Q: What does r2SCAN molecular dynamics give for the recoil ejection of Si from the surface of Si(100)-(2×1):Cl with one Cl per dimer Si atom (Si kicked along the outward surface normal with 13.44 eV, bonded by 4 Si-Si bonds, 3.15 Å beneath the topmost atom, 1.18 nm² supercell, T = 0 K, single trajectory)?
A: The kinetic energy of the Si along the normal (at 5.71 fs) is 11.87 eV, the kinetic energy of the Si along the normal (at 12.03 fs) is 8.99 eV, the kinetic energy of the Si along the normal (at 17.96 fs) is 7.29 eV, the kinetic energy of the Si along the normal (at 25.81 fs) is 5.50 eV, the kinetic energy of the Si along the normal (at 34.89 fs) is 3.65 eV and the kinetic energy of the Si along the normal (at 45.49 fs) is 2.35 eV.